DFT results

Formula & System & Method & Remark & Result \\
\hline
atomic F adsorbed on Hf/N-terminated HfN(100) & - & optB88-vdW//rev-vdW-DF2 & the same calculation in rev-vdW-DF2 missed its lab check on binding energies & harmonic free energy of adsorption at 10 Pa (200 °C) -5.38 eV; harmonic free energy of adsorption at 10 Pa (300 °C) -5.17 eV; harmonic free energy of adsorption at 10 Pa (400 °C) -4.96 eV \\
scission of the Si-N bond of SiF3-N(SiH3)2 (a Si3N4 model cluster) by HF2⁻ in aqueous solution & plus 4 explicit H2O, etchant conc. 1 M, proceeding associatively & ωB97M-V/SMD//B3LYP-D4 & this method missed its lab check & Gibbs energy of the third intermediate relative to the separated reactants (adduct, 25 °C) -66.7 kJ/mol; Gibbs energy of the fourth transition state relative to the separated reactants (Si-N breaks, 25 °C) -59.6 kJ/mol; Gibbs energy of the product complex relative to the separated reactants (25 °C) -79.8 kJ/mol \\
monoclinic hafnium oxide & pair made of an interstitial Li atom and a substitutional Si impurity at the Hf site, lowest-energy configuration for each charge state & DFT-HSE06 & not checked against measurements & transition level above valence band (+1/-1) 4.54 eV; pressure coefficient of the transition level's height above the valence band (+1/-1) 43 meV/GPa; pressure coefficient of the transition level's depth below the conduction band (+1/-1) -43 meV/GPa \\
a shorted capacitor of polar (Pca21) Hf0.5Zr0.5O2 (001) between Si-ended CoSi2(001) electrodes & 8 cation planes thick, ordered alloy, fluorite-type CoSi2 strained to fit the film, abrupt single-domain model, polarization counted from cubic fluorite, with 1/2 H added for each outermost cation at its top interface, polarized away from the top interface & PBEsol on r2SCAN+rVV10 geometries & not checked against measurements; the electrode is strained by up to 5.1%; includes any change in the interface's reconstruction & energy change from the stoichiometric interface (relative to H2 at 0 K, uncorrected) -0.48 eV per H added \\
Pca2₁ HfO2 with 6.25% Mg on cation sites, compensated by vacancies on 3.12% of O sites & epitaxially strained to the (001) plane of the polar phase at -2% biaxial strain, in its own lowest-energy orientation, single Hf30Mg2O62 SQS & r2SCAN+rVV10 & - & volume per cation site 32.86 Å³; mean in-plane stress (positive if tensile) -2.3 GPa \\
F-43m GaP containing 7.7×10²⁰ cm⁻³ of Be_Ga defects (3.12% of Ga sites) & periodic charge-neutral doping, pristine r2SCAN lattice constants, SOC not included & DFT-r2SCAN & not checked against measurements & Fermi level below the valence band edge (undoped host with as many holes in rigid bands) 0.216 eV; density of states at the Fermi level (undoped host with as many holes in rigid bands) 5.5e+21 per eV per cm³ \\
(101)-oriented α-cristobalite SiO2 with surface concentrations of 2.4 × 10¹⁴ OSi(CH3)3/cm² and 2.4 × 10¹⁴ OH/cm² & C atom (in a molecule with no bond to the surface; bonded to 3 H and C; C-C 1.53 Å) of intact adsorbed 2,2,6,6-tetramethyl-3,5-heptanedione (enol), surface coverage 0.61 nm⁻² & PBEsol ΔSCF on r2SCAN+rVV10 geometries & not checked against measurements; one of several forms of this termination & core-level C 1s binding-energy shift (relative to C bonded to 3 H and C in gaseous Hthd, a mean over 3 such atoms) -0.90 eV \\
lone Zr adatom on stepped Ti(0001) at the B step (triangular microfacet) & - & DFT-PBEsol & the same calculation in r2SCAN+rVV10 missed its lab check on metal adatoms & adsorption energy at the step's foot, from the free atom (negative if bound) -6.975 eV \\
bare cubic TaN(100), distorted & reaction MoO2Cl* → MoO2* + Cl* (further dissociation; following MoO2Cl2 → MoO2Cl* + Cl*; the grafted Mo is bonded to one N and one Ta of the surface), 1.54 nm² surface cell & RPBE//r2SCAN+rVV10 & not checked against measurements; a higher saddle may lie on the way; its electronic state is in doubt; other bonds change too; the forward barrier counts from a state in which a bond has already changed; the ideal slab's distortion is peculiar to this cell; the saddle covers only a later part of the step; the saddle covers only part of the step; the saddle may be that of another motion; the starting surface has a lower form & reverse barrier 0.29 eV \\
the aqueous reaction HF + Hf(OH)3(NH2) → NH3 + HfF(OH)3 & undissociated molecules at 1 mol/L in pure water, no explicit solvent & PBE0-D3(BJ)/SMD//B3LYP-D4 & checked against only a few measurements; the continuum hydrates HF too weakly & Gibbs energy of reaction at 25 °C -122.3 kJ/mol \\
C2H6(ads) on clean Pd(111) & adsorbed as the whole molecule, 0.95 per square nanometre & r2SCAN+rVV10 & - & deformation energy of the surface 0.00 eV; deformation energy of the adsorbate 0.01 eV; interaction energy of the deformed adsorbate and surface -0.44 eV; nonlocal dispersion term of the adsorption energy -0.24 eV \\
baddeleyite (zirconia) & substitutional Rh impurity at the Zr site, charge state +2, total spin 3/2, approximate point group C1 & DFT-HSE06 & a lower, rearranged state exists & net spin on all the O atoms 1.90 electrons; net spin on all the Rh atoms 1.14 electrons; net spin on all the Zr atoms -0.03 electrons \\